DFT (LDA) gives tetragonal W2Ti2Ge3Si5 (space group P4mm) a mean atomic volume of 14 Å3/atom.
PET-OMAD-S (machine-learned potential) predicts that hexagonal MgIn2 (space group P-62m) has a mean atomic volume of 24 Å3/atom.
hybrid DFT (HSE06) gives orthorhombic Sr2CdBi2 (space group Cmc21) a mean atomic volume of 36 Å3/atom.
DFT (r2SCAN) predicts that tetragonal Si3GeSn2 (space group I-4m2) (ε_biax = +3% in the (001) plane) has a mean atomic volume of 26 Å3/atom.